First-principles data

Q: What does scalar-relativistic MP2 give for a pair of neutral P and Co atoms in vacuum (lowest electronic state found, classical scattering by the repulsive part of the potential, by centre-of-mass energy) (remark: not checked against measurements; less sure, as one determinant describes the pair poorly; far from CCSD(T), as second order isn't enough)?
A: The diffusion cross-section Q⁽¹⁾ at E = 100 eV is 2.80 Å², the diffusion cross-section Q⁽¹⁾ at E = 300 eV is 1.75 Å², the diffusion cross-section Q⁽¹⁾ at E = 1000 eV is 0.884 Å² and the diffusion cross-section Q⁽¹⁾ at E = 3000 eV is 0.410 Å².

Q: What does scalar-relativistic r2SCAN give for an isolated pair of neutral Co and Te atoms (lowest electronic state found, classical scattering by the repulsive part of the potential, by centre-of-mass energy) (remark: not checked against measurements)?
A: The diffusion cross-section Q⁽¹⁾ at E = 100 eV is 4.36 Å², the diffusion cross-section Q⁽¹⁾ at E = 300 eV is 2.79 Å², the diffusion cross-section Q⁽¹⁾ at E = 1000 eV is 1.51 Å² and the diffusion cross-section Q⁽¹⁾ at E = 3000 eV is 0.800 Å².

Q: What does scalar-relativistic MP2 give for a pair of neutral He and Ni atoms in vacuum (lowest electronic state found, classical scattering by the repulsive part of the potential, by centre-of-mass energy) (remark: not checked against measurements; less sure, as one determinant describes the pair poorly)?
A: The diffusion cross-section Q⁽¹⁾ at E = 100 eV is 1.10 Å², the diffusion cross-section Q⁽¹⁾ at E = 300 eV is 0.545 Å², the diffusion cross-section Q⁽¹⁾ at E = 1000 eV is 0.222 Å² and the diffusion cross-section Q⁽¹⁾ at E = 3000 eV is 0.0792 Å².

Task: estimate the scalar-relativistic MP2 result for a pair of neutral Cu and Zr atoms in vacuum (lowest electronic state found, classical scattering by the repulsive part of the potential, by centre-of-mass energy) (remark: not checked against measurements; less sure, as one determinant describes the pair poorly).
Answer: diffusion cross-section Q⁽¹⁾ at E = 100 eV 3.83 Å², diffusion cross-section Q⁽¹⁾ at E = 300 eV 2.42 Å², diffusion cross-section Q⁽¹⁾ at E = 1000 eV 1.38 Å² and diffusion cross-section Q⁽¹⁾ at E = 3000 eV 0.735 Å²

Q: What does scalar-relativistic Hartree-Fock give for a pair of neutral Br and Xe atoms in vacuum (lowest electronic state found, classical scattering by the repulsive part of the potential, by centre-of-mass energy) (remark: not checked against measurements)?
A: The diffusion cross-section Q⁽¹⁾ at E = 100 eV is 5.69 Å², the diffusion cross-section Q⁽¹⁾ at E = 300 eV is 3.43 Å², the diffusion cross-section Q⁽¹⁾ at E = 1000 eV is 1.84 Å² and the diffusion cross-section Q⁽¹⁾ at E = 3000 eV is 0.956 Å².

Task: estimate the scalar-relativistic CCSD(T) result for a pair of neutral Mg and In atoms in vacuum (lowest electronic state found, classical scattering by the repulsive part of the potential, by centre-of-mass energy) (remark: not checked against measurements).
Answer: diffusion cross-section Q⁽¹⁾ at E = 100 eV 3.72 Å², diffusion cross-section Q⁽¹⁾ at E = 300 eV 2.25 Å², diffusion cross-section Q⁽¹⁾ at E = 1000 eV 1.10 Å² and diffusion cross-section Q⁽¹⁾ at E = 3000 eV 0.524 Å²

Q: What does scalar-relativistic Hartree-Fock give for a pair of neutral Li and Cs atoms in vacuum (lowest electronic state found, classical scattering by the repulsive part of the potential, by centre-of-mass energy) (remark: not checked against measurements)?
A: The diffusion cross-section Q⁽¹⁾ at E = 100 eV is 2.63 Å², the diffusion cross-section Q⁽¹⁾ at E = 300 eV is 1.30 Å², the diffusion cross-section Q⁽¹⁾ at E = 1000 eV is 0.532 Å² and the diffusion cross-section Q⁽¹⁾ at E = 3000 eV is 0.209 Å².

Q: What does scalar-relativistic Hartree-Fock give for an isolated pair of neutral Cl and Rb atoms (lowest electronic state found, classical scattering by the repulsive part of the potential, by centre-of-mass energy) (remark: not checked against measurements)?
A: The diffusion cross-section Q⁽¹⁾ at E = 100 eV is 4.34 Å², the diffusion cross-section Q⁽¹⁾ at E = 300 eV is 2.49 Å², the diffusion cross-section Q⁽¹⁾ at E = 1000 eV is 1.17 Å² and the diffusion cross-section Q⁽¹⁾ at E = 3000 eV is 0.555 Å².

Q: What does scalar-relativistic LDA give for a pair of neutral Cu and Re atoms in vacuum (lowest electronic state found, classical scattering by the repulsive part of the potential, by centre-of-mass energy) (remark: not checked against measurements)?
A: The diffusion cross-section Q⁽¹⁾ at E = 100 eV is 4.15 Å², the diffusion cross-section Q⁽¹⁾ at E = 300 eV is 2.72 Å², the diffusion cross-section Q⁽¹⁾ at E = 1000 eV is 1.59 Å² and the diffusion cross-section Q⁽¹⁾ at E = 3000 eV is 0.900 Å².

Q: What does scalar-relativistic CCSD(T) give for an isolated pair of neutral C and Tl atoms (lowest electronic state found, classical scattering by the repulsive part of the potential, by centre-of-mass energy) (remark: not checked against measurements)?
A: The diffusion cross-section Q⁽¹⁾ at E = 100 eV is 2.94 Å², the diffusion cross-section Q⁽¹⁾ at E = 300 eV is 1.74 Å², the diffusion cross-section Q⁽¹⁾ at E = 1000 eV is 0.871 Å² and the diffusion cross-section Q⁽¹⁾ at E = 3000 eV is 0.403 Å².

Q: What does scalar-relativistic ωB97M-V give for a pair of neutral Co and Mo atoms in vacuum (lowest electronic state found, classical scattering by the repulsive part of the potential, by centre-of-mass energy) (remark: not checked against measurements)?
A: The diffusion cross-section Q⁽¹⁾ at E = 100 eV is 3.58 Å², the diffusion cross-section Q⁽¹⁾ at E = 300 eV is 2.34 Å², the diffusion cross-section Q⁽¹⁾ at E = 1000 eV is 1.36 Å² and the diffusion cross-section Q⁽¹⁾ at E = 3000 eV is 0.726 Å².

Q: What does scalar-relativistic PBE0 give for a pair of neutral Ti and Te atoms in vacuum (lowest electronic state found, classical scattering by the repulsive part of the potential, by centre-of-mass energy) (remark: not checked against measurements)?
A: The diffusion cross-section Q⁽¹⁾ at E = 100 eV is 4.75 Å², the diffusion cross-section Q⁽¹⁾ at E = 300 eV is 2.88 Å², the diffusion cross-section Q⁽¹⁾ at E = 1000 eV is 1.46 Å² and the diffusion cross-section Q⁽¹⁾ at E = 3000 eV is 0.749 Å².

Task: estimate the scalar-relativistic r2SCAN result for a pair of neutral Mg and Br atoms in vacuum (lowest electronic state found, classical scattering by the repulsive part of the potential, by centre-of-mass energy) (remark: not checked against measurements).
Answer: diffusion cross-section Q⁽¹⁾ at E = 100 eV 3.35 Å²

Q: What does scalar-relativistic Hartree-Fock give for an isolated pair of neutral Mg and Mn atoms (lowest electronic state found, classical scattering by the repulsive part of the potential, by centre-of-mass energy) (remark: not checked against measurements)?
A: The diffusion cross-section Q⁽¹⁾ at E = 100 eV is 3.05 Å², the diffusion cross-section Q⁽¹⁾ at E = 300 eV is 1.68 Å², the diffusion cross-section Q⁽¹⁾ at E = 1000 eV is 0.748 Å² and the diffusion cross-section Q⁽¹⁾ at E = 3000 eV is 0.341 Å².

Q: What does scalar-relativistic r2SCAN give for a homonuclear pair of neutral zirconium atoms in isolation (lowest electronic state found, classical scattering by the repulsive part of the potential, by centre-of-mass energy) (remark: not checked against measurements)?
A: The diffusion cross-section Q⁽¹⁾ at E = 100 eV is 4.74 Å², the diffusion cross-section Q⁽¹⁾ at E = 300 eV is 3.07 Å², the diffusion cross-section Q⁽¹⁾ at E = 1000 eV is 1.68 Å² and the diffusion cross-section Q⁽¹⁾ at E = 3000 eV is 0.868 Å².

Q: What does scalar-relativistic CCSD(T) give for an isolated pair of neutral H and Zr atoms (lowest electronic state found, classical scattering by the repulsive part of the potential, by centre-of-mass energy) (remark: not checked against measurements)?
A: The diffusion cross-section Q⁽¹⁾ at E = 100 eV is 1.11 Å², the diffusion cross-section Q⁽¹⁾ at E = 300 eV is 0.501 Å², the diffusion cross-section Q⁽¹⁾ at E = 1000 eV is 0.165 Å² and the diffusion cross-section Q⁽¹⁾ at E = 3000 eV is 0.0519 Å².

Task: estimate the scalar-relativistic LDA result for an isolated pair of neutral Be and Au atoms (lowest electronic state found, classical scattering by the repulsive part of the potential, by centre-of-mass energy) (remark: not checked against measurements).
Answer: diffusion cross-section Q⁽¹⁾ at E = 100 eV 2.48 Å², diffusion cross-section Q⁽¹⁾ at E = 300 eV 1.41 Å², diffusion cross-section Q⁽¹⁾ at E = 1000 eV 0.656 Å² and diffusion cross-section Q⁽¹⁾ at E = 3000 eV 0.290 Å²

Task: estimate the scalar-relativistic ωB97M-V result for a pair of neutral Be and Cd atoms in vacuum (lowest electronic state found, classical scattering by the repulsive part of the potential, by centre-of-mass energy) (remark: not checked against measurements).
Answer: diffusion cross-section Q⁽¹⁾ at E = 100 eV 2.37 Å², diffusion cross-section Q⁽¹⁾ at E = 300 eV 1.30 Å², diffusion cross-section Q⁽¹⁾ at E = 1000 eV 0.567 Å² and diffusion cross-section Q⁽¹⁾ at E = 3000 eV 0.237 Å²

Q: What does scalar-relativistic CCSD(T) give for a pair of neutral Rb and W atoms in vacuum (lowest electronic state found, classical scattering by the repulsive part of the potential, by centre-of-mass energy) (remark: not checked against measurements; less sure, as one determinant describes the pair poorly)?
A: The diffusion cross-section Q⁽¹⁾ at E = 100 eV is 5.13 Å², the diffusion cross-section Q⁽¹⁾ at E = 300 eV is 3.26 Å² and the diffusion cross-section Q⁽¹⁾ at E = 1000 eV is 1.83 Å².

Q: What does scalar-relativistic LDA give for a pair of neutral H and Ta atoms in vacuum (lowest electronic state found, classical scattering by the repulsive part of the potential, by centre-of-mass energy) (remark: not checked against measurements)?
A: The diffusion cross-section Q⁽¹⁾ at E = 100 eV is 1.17 Å², the diffusion cross-section Q⁽¹⁾ at E = 300 eV is 0.574 Å², the diffusion cross-section Q⁽¹⁾ at E = 1000 eV is 0.223 Å² and the diffusion cross-section Q⁽¹⁾ at E = 3000 eV is 0.0827 Å².

Q: What does scalar-relativistic PBE0 give for a pair of neutral Mg and Zn atoms in vacuum (lowest electronic state found, classical scattering by the repulsive part of the potential, by centre-of-mass energy) (remark: not checked against measurements)?
A: The diffusion cross-section Q⁽¹⁾ at E = 100 eV is 2.90 Å², the diffusion cross-section Q⁽¹⁾ at E = 300 eV is 1.71 Å², the diffusion cross-section Q⁽¹⁾ at E = 1000 eV is 0.821 Å² and the diffusion cross-section Q⁽¹⁾ at E = 3000 eV is 0.376 Å².

Q: What does scalar-relativistic LDA give for a pair of neutral Tc and Ag atoms in vacuum (lowest electronic state found, classical scattering by the repulsive part of the potential, by centre-of-mass energy) (remark: not checked against measurements)?
A: The diffusion cross-section Q⁽¹⁾ at E = 100 eV is 4.77 Å², the diffusion cross-section Q⁽¹⁾ at E = 300 eV is 3.10 Å², the diffusion cross-section Q⁽¹⁾ at E = 1000 eV is 1.81 Å² and the diffusion cross-section Q⁽¹⁾ at E = 3000 eV is 0.991 Å².

Q: What does scalar-relativistic r2SCAN give for a pair of neutral Se and Ru atoms in vacuum (lowest electronic state found, classical scattering by the repulsive part of the potential, by centre-of-mass energy) (remark: not checked against measurements)?
A: The diffusion cross-section Q⁽¹⁾ at E = 100 eV is 4.44 Å², the diffusion cross-section Q⁽¹⁾ at E = 300 eV is 2.89 Å², the diffusion cross-section Q⁽¹⁾ at E = 1000 eV is 1.56 Å² and the diffusion cross-section Q⁽¹⁾ at E = 3000 eV is 0.829 Å².

Task: estimate the scalar-relativistic CCSD(T) result for a pair of neutral Cr and I atoms in vacuum (lowest electronic state found, classical scattering by the repulsive part of the potential, by centre-of-mass energy) (remark: not checked against measurements).
Answer: diffusion cross-section Q⁽¹⁾ at E = 100 eV 4.71 Å², diffusion cross-section Q⁽¹⁾ at E = 300 eV 2.90 Å² and diffusion cross-section Q⁽¹⁾ at E = 1000 eV 1.50 Å²

Task: estimate the scalar-relativistic LDA result for a pair of neutral N and Bi atoms in vacuum (lowest electronic state found, classical scattering by the repulsive part of the potential, by centre-of-mass energy) (remark: not checked against measurements).
Answer: diffusion cross-section Q⁽¹⁾ at E = 100 eV 3.26 Å², diffusion cross-section Q⁽¹⁾ at E = 300 eV 1.94 Å², diffusion cross-section Q⁽¹⁾ at E = 1000 eV 0.976 Å² and diffusion cross-section Q⁽¹⁾ at E = 3000 eV 0.460 Å²

Task: estimate the scalar-relativistic Hartree-Fock result for a pair of neutral B and O atoms in vacuum (lowest electronic state found, classical scattering by the repulsive part of the potential, by centre-of-mass energy) (remark: not checked against measurements).
Answer: diffusion cross-section Q⁽¹⁾ at E = 100 eV 1.15 Å², diffusion cross-section Q⁽¹⁾ at E = 300 eV 0.567 Å², diffusion cross-section Q⁽¹⁾ at E = 1000 eV 0.195 Å² and diffusion cross-section Q⁽¹⁾ at E = 3000 eV 0.0630 Å²

Q: What does scalar-relativistic LDA give for a pair of neutral H and Hg atoms in vacuum (lowest electronic state found, classical scattering by the repulsive part of the potential, by centre-of-mass energy) (remark: not checked against measurements)?
A: The diffusion cross-section Q⁽¹⁾ at E = 100 eV is 1.23 Å², the diffusion cross-section Q⁽¹⁾ at E = 300 eV is 0.613 Å², the diffusion cross-section Q⁽¹⁾ at E = 1000 eV is 0.239 Å² and the diffusion cross-section Q⁽¹⁾ at E = 3000 eV is 0.0878 Å².

Task: estimate the scalar-relativistic LDA result for a pair of neutral Na and Zr atoms in vacuum (lowest electronic state found, classical scattering by the repulsive part of the potential, by centre-of-mass energy) (remark: not checked against measurements).
Answer: diffusion cross-section Q⁽¹⁾ at E = 100 eV 3.40 Å², diffusion cross-section Q⁽¹⁾ at E = 300 eV 1.88 Å², diffusion cross-section Q⁽¹⁾ at E = 1000 eV 0.941 Å² and diffusion cross-section Q⁽¹⁾ at E = 3000 eV 0.433 Å²

Task: estimate the scalar-relativistic MP2 result for a pair of neutral S and Ta atoms in vacuum (lowest electronic state found, classical scattering by the repulsive part of the potential, by centre-of-mass energy) (remark: not checked against measurements; less sure, as one determinant describes the pair poorly).
Answer: diffusion cross-section Q⁽¹⁾ at E = 100 eV 4.01 Å², diffusion cross-section Q⁽¹⁾ at E = 300 eV 2.49 Å² and diffusion cross-section Q⁽¹⁾ at E = 1000 eV 1.31 Å²

Q: What does scalar-relativistic MP2 give for a pair of neutral Cs and Au atoms in vacuum (lowest electronic state found, classical scattering by the repulsive part of the potential, by centre-of-mass energy) (remark: not checked against measurements; less sure, as one determinant describes the pair poorly)?
A: The diffusion cross-section Q⁽¹⁾ at E = 1000 eV is 2.32 Å² and the diffusion cross-section Q⁽¹⁾ at E = 3000 eV is 1.29 Å².

Q: What does scalar-relativistic LDA give for an isolated pair of neutral N and P atoms (lowest electronic state found, classical scattering by the repulsive part of the potential, by centre-of-mass energy) (remark: not checked against measurements)?
A: The diffusion cross-section Q⁽¹⁾ at E = 100 eV is 1.98 Å², the diffusion cross-section Q⁽¹⁾ at E = 300 eV is 1.03 Å², the diffusion cross-section Q⁽¹⁾ at E = 1000 eV is 0.426 Å² and the diffusion cross-section Q⁽¹⁾ at E = 3000 eV is 0.165 Å².

Q: What does scalar-relativistic MP2 give for an isolated pair of neutral He and Cl atoms (lowest electronic state found, classical scattering by the repulsive part of the potential, by centre-of-mass energy) (remark: not checked against measurements)?
A: The diffusion cross-section Q⁽¹⁾ at E = 100 eV is 1.12 Å², the diffusion cross-section Q⁽¹⁾ at E = 300 eV is 0.536 Å², the diffusion cross-section Q⁽¹⁾ at E = 1000 eV is 0.178 Å² and the diffusion cross-section Q⁽¹⁾ at E = 3000 eV is 0.0514 Å².